pyrochlore Bi2Ru2O7
functional: r²SCAN
bismuth 6s occupation number per atom: 1.8
EF-referenced center of mass of the occupied Bi 6s partial DOS: -9.69 eV
bismuth 6p occupation number per atom: 1.3
EF-referenced center of mass of the occupied Bi 6p partial DOS: -5.34 eV
ruthenium 4d occupation number per atom: 5.9
EF-referenced center of mass of the occupied Ru 4d partial DOS: -3.39 eV

SrLa4ON4 (space group I4/m)
functional: r²SCAN
nitrogen 2p occupation number per atom: 4.1
barycentre of the filled part of the N 2p band referenced to the valence band edge Ev: -1.10 eV